monoclinic NbS₄ [C2/m] by HSEsol => formation energy -0.77 eV/atom
orthorhombic Rb₂CrO₃ [Cmcm] by r2SCAN+U => formation energy -1.95 eV/atom
Ni3ZnAl2 [P-3m1] by DFT-PBE => formation energy -0.52 eV/atom
monoclinic La(OH)₃·5H₂O [Cm] by r2SCAN+rVV10 => formation energy -1.38 eV/atom